Simulation summary

DFT-r2SCAN run on lanthanum gallium antimonide (LaGaSb₂) [C222₁] finished: net magnetization = 0.00 μ_B/atom
r2SCAN+rVV10 run on yttrium silver sulfide (YAgS₂) [Pnma], P(S) finished: acceptor emission bandwidth at RT = 0.38 eV, HR factor of the defect = 16.2
DFT-r2SCAN run on thulium rhodium silicide (TmRhSi₃) [Cmmm] finished: volume = 17.2 Å3/atom
DFT-r2SCAN run on intermetallic TiPd₂ [I4/mmm] finished: mass density = 9.48 g/cm³, E_hull (compound itself excluded from the hull) = -6 meV/atom, cohesion energy = 4.94 eV per atom, DOS(E_F) = 0.65 per eV per atom